Simulation summary

gaseous InH2 by PBE0-D3(BJ) => dipole moment 0.42 D, HOMO energy -5.42 eV, computed HOMO-LUMO gap 2.86 eV, zero-point energy 23.4 kJ/mol, standard entropy at 298 K 234 J/(mol K), harmonic wavenumber of the strongest infrared band 1686 cm-1
gaseous IrH2(Me-amd)(CO)2, Me-amd: N,N'-dimethylacetamidinate by ωB97X-D3(BJ) => dipole moment 3.62 D
gaseous InCl2(OPh) by PBE0-D3(BJ) => dipole moment 0.80 D, HOMO energy -6.70 eV, computed HOMO-LUMO gap 3.96 eV, zero-point energy 253.5 kJ/mol, standard entropy at 298 K 451 J/(mol K), harmonic wavenumber of the strongest infrared band 1286 cm-1
gaseous GaCl2(OSiMe3), name: dichloro(trimethylsiloxo)gallium by ωB97M-V without VV10//ωB97X-D3(BJ) => dipole moment 1.65 D